Calculated properties

crystal & space group & case & theory & result \\
\hline
boron nitride & No. 187 & +3% (0001) biaxial strain & LDA & ΔE vs. the undeformed cell 51.27 meV per atom; average in-plane stress (tensile positive) 30.13 GPa \\
SrCaTi$_2$O$_6$ & No. 65 & +1% (001) biaxial strain & PBE & ΔE vs. the undeformed cell 1.936 meV per atom; average in-plane stress (tensile positive) 2.852 GPa \\
ZrHfSiO$_6$ & No. 3 & +4.5% uniaxial deformation along [010] & CHGNet 0.3.0+D3(BJ) (machine-learned potential) & ΔE vs. the undeformed cell 3.927 meV per atom; axial stress under uniaxial loading (tensile positive) 1.418 GPa \\
Cd$_5$S$_2$Se$_2$Te & No. 119 & -3% uniaxial deformation along [001] & PET-OMat-S (machine-learned potential) & ΔE vs. the undeformed cell 1.975 meV per atom; axial stress under uniaxial loading (tensile positive) -0.677 GPa \\
Hf$_2$TiCrN$_4$ & No. 10 & +1.5% (100) biaxial strain & PET-OMat-S (machine-learned potential) & ΔE vs. the undeformed cell 6.737 meV per atom; average in-plane stress (tensile positive) 6.980 GPa \\
In2Ga2AlAs5 & Cm & +1% uniaxial strain along [001] & PBEsol & ΔE vs. the undeformed cell 0.462 meV per atom; axial stress under uniaxial loading (tensile positive) 0.639 GPa \\
HfZr$_2$S$_6$ & No. 164 & -1.5% (0001) biaxial strain & PET-OMat-S+D3(BJ) (machine-learned potential) & ΔE vs. the undeformed cell 6.578 meV per atom; average in-plane stress (tensile positive) -3.719 GPa \\
CdHgTe$_2$ & No. 115 & +1% uniaxial deformation along [100] & Stillinger-Weber (force field) & ΔE vs. the undeformed cell 0.496 meV per atom; axial stress under uniaxial loading (tensile positive) 0.484 GPa \\